First-principles data

formula, space group, system, theory, result
La2OSeF2, R-3m, p-type carriers, HSE06 with spin–orbit coupling, thermopower at room temperature for a doping level of 1e+18 cm⁻³ 522 uV/K; thermopower at room temperature for a doping level of 1e+19 cm⁻³ 325 uV/K; thermopower at room temperature for a doping level of 1e+20 cm⁻³ 144 uV/K; thermopower at room temperature for a doping level of 1e+21 cm⁻³ 39 uV/K
YCrTiO5, Pbam, -, r²SCAN+U, one-dimensional rms displacement of Y atoms at 0 K 0.036 Å; one-dimensional rms displacement of Cr atoms at 0 K 0.036 Å; one-dimensional rms displacement of Ti atoms at 0 K 0.037 Å; one-dimensional rms displacement of O atoms at 0 K 0.055 Å
BiSbTe, Pnma, electrons, HSE06 with spin–orbit coupling, thermopower at 900 K for a doping level of 1e+18 cm⁻³ -37 uV/K; thermopower at 900 K for a doping level of 1e+19 cm⁻³ -41 uV/K; thermopower at 900 K for a doping level of 1e+20 cm⁻³ -79 uV/K; thermopower at 900 K for a doping level of 1e+21 cm⁻³ -87 uV/K
MgTiRhAl, F-43m, -, r2SCAN, magnesium phonon band centre 291 cm^-1; titanium phonon band centre 238 cm^-1; rhodium phonon band centre 141 cm^-1; aluminum phonon band centre 281 cm^-1